Simulation summary

| Compound | Case | Method | Remark | Result |
|---|---|---|---|---|
| SiH₃Cl adsorbate on tetragonal MoSi₂(112) (Si termination) precovered with CO at 9.7 nm⁻² | cell cross-section 1.24 nm^2 | RPBE//rev-vdW-DF2 | the same calculation in rev-vdW-DF2 missed its lab check on clean surfaces; the surface itself rearranges; the layer rearranges into a lower form than its reference; an adsorbed state may be short-lived; the layer has a lower arrangement that the search missed; may include a further rebuilding of the surface | E_ads (negative if bound) 0.56 eV; ΔE_ads relative to the clean surface (positive = weaker adsorption) 0.42 eV |
| CH₂CH₂CH₂CH₂CH₂CH₂ ring adsorbed on Ir(100) | - | optB88-vdW//rev-vdW-DF2 | the same calculation in rev-vdW-DF2 missed its lab check | E_ads (negative if bound) -0.81 eV; formation energy ΔEf with respect to gaseous CH₄ and H₂ 3.01 eV |
| CH3COOH* on bare GaP(110) | non-dissociative adsorption, θ = 0.80 nm⁻² | RPBE-D3//r²SCAN+rVV10 | the same calculation in r2SCAN+rVV10 missed its lab check | adsorption energy E_ads (negative = exothermic) -0.82 eV |
| SiH2(NHtBu)2 adsorbed on bare β-Si3N4(0001) | coverage 0.67 per nm², intact | ωB97M-V//r²SCAN+rVV10 | not checked against measurements; partly dissociated, with a bond stretched by over 18%; the surface is metastable, as it has a lower form; at best metastable, as a reacted form is lower in r2SCAN+rVV10 | adsorption energy E_ads (negative = exothermic) -5.87 eV |